Computed values

α-cristobalite SiO2(101) surface with 2.4 OSi(CH3)3 and 2.4 OH groups per nm², surface C atom (bonded to 3 H, and to B of the adsorbate; 0.5 Å below the adsorbate-free surface's top heavy atom) beside reacted BH3 (turned into CH6B (with CH3 from the slab, on Si)), coverage 0.61 per nm² | r2SCAN ΔSCF on r2SCAN+rVV10 geometries (remark: its lab check passed, but had no case like this; one of several forms of this termination; other products may be lower) | C 1s core ionization energy (relative to the vacuum level of the surface with no adsorbate, calibrated using one experimental peak): 288.93 eV
clean (001) face of HfO2 in the monoclinic phase, C atom (bonded to 2 H and 2 C; one of 2 alike) of intact adsorbed Ru(EtCp)2, coverage 0.95 per nm² | HSE06 ΔSCF on r2SCAN+rVV10 geometries (remark: its lab check passed, but had no case like this; the surface is metastable, as it has a lower form; partly dissociated, with a bond stretched by over 18%; a bond of the surface opens) | C 1s core ionization energy (relative to the vacuum level of the surface with no adsorbate, calibrated using one experimental peak): 290.41 eV
bare a-Al2O3, C atom (bonded to O and 2 C) of intact adsorbed acetylacetone (enol), coverage 0.90 per nm² | r2SCAN ΔSCF on r2SCAN+rVV10 geometries (remark: one small patch, and a learned potential made the glass; at best metastable, as a reacted form is lower) | C 1s core ionization energy (relative to the vacuum level of the surface with no adsorbate, calibrated using one experimental peak): 292.25 eV
Ru(0001), with a full layer of H in fcc hollows, C atom (in a molecule with no bond to the surface; bonded to 2 C and S) of intact adsorbed PhSH, coverage 0.99 per nm² | RPBE ΔSCF on r2SCAN+rVV10 geometries (remark: its lab check passed, but had no case like this; a charge-transfer final state, so the main line may lie higher) | C 1s binding energy (referenced to the Fermi level, calibrated to one measured line): 285.02 eV
clean Cu(111) surface, C atom (in C3H9Si; bonded to 3 H and Si; one of 3 alike) of the adsorbed product of the step SiHMe3 → SiMe3* + H*, coverage 1.14 per nm² | RPBE ΔSCF on r2SCAN+rVV10 geometries (remark: its lab check passed, but had no case like this; the product may have lower forms) | C 1s binding energy (referenced to the Fermi level, calibrated to one measured line): 283.63 eV
hydroxyl-covered m-ZrO2(-111) with terminal OH at 2.3/nm², bridging OH at 2.3/nm² and H2O at 2.3/nm², C atom (in C2H5Zn; bonded to 2 H, C and Zn) of the adsorbed product of the step O-H* + ZnEt2 → O-ZnEt* + C2H6, coverage 0.75 per nm² | r2SCAN ΔSCF on r2SCAN+rVV10 geometries (remark: its lab check passed, but had no case like this; the product may have lower forms) | C 1s core ionization energy (relative to the vacuum level of the surface with no adsorbate, calibrated using one experimental peak): 288.48 eV
amorphous Si3N4 surface bearing 4.3 F nm⁻² and 4.3 NH nm⁻², C atom (bonded to 3 H and N; one of 8 alike) of intact adsorbed Hf(NMe2)4, coverage 0.86 per nm² | PBEsol ΔSCF on r2SCAN+rVV10 geometries (remark: its lab check passed, but had no case like this; one small patch, and a learned potential made the glass; the surface is metastable, as it has a lower form) | C 1s core ionization energy (relative to the vacuum level of the surface with no adsorbate, calibrated using one experimental peak): 290.78 eV
Si0.5Ge0.5(100) with every Si–Ge dimer saturated by OH (on Si) and H (on Ge), adjacent dimers in a row oppositely oriented, C atom (bonded to 3 H and N; one of 8 alike) of intact adsorbed Hf(NMe2)4, coverage 0.82 per nm² | r2SCAN ΔSCF on r2SCAN+rVV10 geometries (remark: its lab check passed, but had no case like this; one random arrangement of the alloy; at best metastable, as a reacted form is lower) | C 1s core ionization energy (relative to the vacuum level of the surface with no adsorbate, calibrated using one experimental peak): 290.41 eV